Computed values

Task: estimate the PET-OMat-S (machine-learned potential) result for a neutral tin-site vacancy (V_Sn) (3-fold site) in trigonal Sn2GeSTe2 (P3m1) (relative to the pure elements, supercell of 24 atoms).
Answer: E_f 0.6 eV

Task: estimate the PBE0 result for hexagonal ordered Mg0.5Zn0.5O (P-6m2).
Answer: calculated largest energy gap near the Fermi level 3.604 eV and calculated HOMO-LUMO energy gap ΔEHL 3.604 eV
As measured, Mg0.5Zn0.5O (alloy) has a band gap of 4.5 eV (film).

Task: estimate the HSE06@PBE result for trigonal CdHgZnS3 (P3m1).
Answer: calculated largest energy gap near the Fermi level 1.387 eV and calculated HOMO-LUMO energy gap ΔEHL 1.387 eV

Q: What does DFT-PBEsol give for the (100) surface of Hf2N2O (C2/m) (11.1 Å film)?
A: The valence band maximum below the vacuum level is 4.8 eV.

Q: What does mBJ give for As2PN5 (Cm)?
A: The calculated largest energy gap near the Fermi level is 3.094 eV and the calculated HOMO-LUMO energy gap ΔEHL is 3.094 eV.

Task: estimate the DFT (LDA) result for neutral silicon on the nitrogen site (Si_N) in willemite-II silicon nitride (I-43d) (28-atom simulation cell).
Answer: calculated largest energy gap near the Fermi level 1.878 eV and calculated HOMO-LUMO energy gap ΔEHL 0.023 eV
In experiments on undoped Si3N4 (amorphous), the band gap is 5.0 eV (approximate value).

Q: What does r²SCAN+SOC give for hexagonal ZrScHg6 (P-6m2)?
A: The electronic DOS in a window of about ±0.4 eV centered on the Fermi energy is 0.509 states/eV per atom.

Task: estimate the DFT-PBE result for the (110) facet of tetragonal Ru2ZnSi (P4/mmm) (8.2-Å-thick slab) (remark: doubtful: it includes the strain energy of another functional's geometry).
Answer: surface formation energy 1.8 J m-2

Q: What does DFT (LDA) give for neutral tin on the sulfur site (Sn_S) (site 3 of 4) in trigonal Sn4S4Se3Te (P3m1) (36-atom simulation cell)?
A: The electronic DOS in a window of about ±0.4 eV centered on the Fermi energy is 0.297 states/eV per atom.

Q: What does DFT (LDA) give for vanadium-site molybdenum (Mo_V) in hexagonal SbVS4 (P-6m2) (1/4 substitution) (remark: doubtful)?
A: The electronic DOS in a window of about ±0.4 eV centered on the Fermi energy is 0.536 states/eV per atom, the net spin magnetization integrated over the cell is 0.000 μB and the highest spin moment of any atom is 0.000 μB.

Task: estimate the HSE03 result for CaSnSiO5 (C2/c).
Answer: calculated energy gap 5.0 eV

Q: What does HSE06@PBE give for orthorhombic thallium iodide (Cmcm)?
A: The calculated largest energy gap near the Fermi level is 2.746 eV and the calculated HOMO-LUMO energy gap ΔEHL is 2.746 eV.
Measurements on it find a band gap of 2.79 eV.

Task: estimate the DFT-PBE result for tetragonal Fe2CoNi2 (I4/mmm).
Answer: net magnetic moment μ 1.6 μ_B/atom

Q: What does DFT-PBEsol give for tetragonal GeSc2Te4 (I-4m2) (remark: doubtful: it includes the strain energy of another functional's geometry)?
A: The enthalpy of formation is -0.8 eV atom⁻¹.

Q: What does PBE+D4 give for the (100) facet of tetragonal ordered Cd0.6Hg0.4Te (I-4m2) (9.2-Å-thick slab)?
A: The valence band maximum below the vacuum level is 5.1 eV.

Task: estimate the DFT-HSE06 result for As substituting for Te (site 3 of 4) in WTi3Te8 (P-6m2) (1 in 32).
Answer: highest spin moment of any atom 0.294 μB